GGA-PBEsol predicts that La₂Co₂PbSi (space group P4mm) has an elastic constant C13 of 44.11 GPa, an elastic constant C33 of 93.41 GPa, an elastic constant C44 of 12.55 GPa, a maximum local spin moment of 0.572 μ_B, a Poisson's ratio νH in the Hill approximation of 0.325 and a longitudinal sound speed in the polycrystalline material of 3.513 km s⁻¹.
GGA-PBEsol gives yttrium tantalate (space group I4₁/amd) an elastic constant C13 of 86.15 GPa, an elastic constant C33 of 267.3 GPa, an elastic constant C44 of 29.85 GPa, a Poisson's ratio νH in the Hill approximation of 0.359, a longitudinal sound speed in the polycrystalline material of 5.521 km s⁻¹ and an isotropic aggregate VS of 2.586 km s⁻¹.
GGA-PBEsol predicts that SrGaInS4 (space group P4/nbm) has an elastic constant C13 of 16.42 GPa, an elastic constant C33 of 115.1 GPa, an elastic constant C44 of 17.47 GPa, a Poisson's ratio νH in the Hill approximation of 0.255, a longitudinal sound speed in the polycrystalline material of 4.025 km s⁻¹ and an isotropic aggregate VS of 2.307 km s⁻¹.
GGA-PBEsol gives MgCd₂WO₆ (space group R3) an elastic constant C13 of 86.08 GPa, an elastic constant C33 of 161.9 GPa, an elastic constant C44 of 65.41 GPa, a Poisson's ratio νH in the Hill approximation of 0.293, a longitudinal sound speed in the polycrystalline material of 5.402 km s⁻¹ and an isotropic aggregate VS of 2.923 km s⁻¹.
GGA-PBEsol predicts that Li2MgGeTe4 (space group I-4) has an elastic constant C13 of 23.80 GPa, an elastic constant C33 of 33.84 GPa, an elastic constant C44 of 13.00 GPa, a Poisson's ratio νH in the Hill approximation of 0.349, a longitudinal sound speed in the polycrystalline material of 3.017 km s⁻¹ and an isotropic aggregate VS of 1.452 km s⁻¹.
GGA-PBEsol predicts that GeSi₉ (space group I4̄) has an elastic constant C13 of 60.56 GPa, an elastic constant C33 of 153.1 GPa, an elastic constant C44 of 73.14 GPa, a Poisson's ratio νH in the Hill approximation of 0.228, an empirically estimated Vickers hardness of 9.187 GPa and a longitudinal sound speed in the polycrystalline material of 8.049 km s⁻¹.
GGA-PBEsol predicts that PdRh₂Pt (space group I4̄m2) has an elastic constant C13 of 211.2 GPa, an elastic constant C33 of 389.9 GPa, an elastic constant C44 of 138.2 GPa, a direction-averaged ωp of 6.744 eV, a free-carrier plasma energy in the ab plane of 7.342 eV and a Drude plasma energy ħω_p along the c axis of 5.352 eV.
GFN1-xTB (tight binding) predicts that BeCu2Br4 (space group I-42m) has an elastic constant C13 of 23.84 GPa, an elastic constant C33 of 41.66 GPa, an elastic constant C44 of 14.82 GPa, a Poisson's ratio νH in the Hill approximation of 0.324, a longitudinal sound speed in the polycrystalline material of 3.037 km s⁻¹ and an isotropic aggregate VS of 1.549 km s⁻¹.
HSE predicts that ZrTaNb (space group I4mm) has an elastic constant C13 of 111.9 GPa, an elastic constant C33 of 215.7 GPa, an elastic constant C44 of 37.55 GPa, a Poisson's ratio νH in the Hill approximation of 0.347, a longitudinal sound speed in the polycrystalline material of 4.394 km s⁻¹ and an isotropic aggregate VS of 2.129 km s⁻¹.
HSE gives W₂IrNi (space group P4/mmm) an elastic constant C13 of 233.6 GPa, an elastic constant C33 of 509.9 GPa, an elastic constant C44 of 193.2 GPa, a Poisson's ratio νH in the Hill approximation of 0.294, a longitudinal sound speed in the polycrystalline material of 5.395 km s⁻¹ and an isotropic aggregate VS of 2.914 km s⁻¹.
r²SCAN gives BaMn₂SbAs (space group I4mm) (remark: not the ground state; doubtful: it relaxed to a cell whose proportions differ from the given one's by over 8%) an elastic constant C13 of 27.36 GPa, an elastic constant C33 of 50.39 GPa, an elastic constant C44 of 19.08 GPa, a maximum local spin moment of 4.313 μ_B, a Poisson's ratio νH in the Hill approximation of 0.269 and a longitudinal sound speed in the polycrystalline material of 3.473 km s⁻¹.
GGA-PBEsol gives Sr₂PtH₄ (space group I4/mmm) an elastic constant C13 of 26.95 GPa, an elastic constant C33 of 89.14 GPa, an elastic constant C44 of 21.94 GPa, a Poisson's ratio νH in the Hill approximation of 0.263, a longitudinal sound speed in the polycrystalline material of 3.635 km s⁻¹ and an isotropic aggregate VS of 2.061 km s⁻¹.